Computed values

reaction CH3* → CH2* + H* on Si-terminated MnP-type RhSi(011) (axes b < a < c) precovered with 8.8 CH3 per nm², 1.58 nm² cell by rev-vdW-DF2 (remark: the layer has a lower arrangement that the search missed; counts from the reactant's rearranged layer; the search may have missed a lower arrangement of the layer) => C–H distance in the transition state, breaking bond 1.92 Å, abs(ν_imag) at the TS, rigid slab 367 cm-1, Q_ads^TS (Bader, net) -0.28 e, ZPE difference between transition state and initial state -0.12 eV